DFT results

TiPd2 (I4/mmm), Fe substituting for Pd, 1 in 18 by PET-OMat-S (machine-learned potential) → substitution energy 1.4 eV
La₂RuNi₃Si₄ (lanthanum ruthenium nickel silicide) (P4̄m2) by HSE12s → electronic DOS in a window of about ±0.4 eV centered on the Fermi energy 0.338 states/eV per atom